Calculations on the sodium iron aluminum oxide Na2FeAlO4 in #82 with r2SCAN+U yield a shear modulus G of 32 GPa and an elastic modulus (E) of 84 GPa.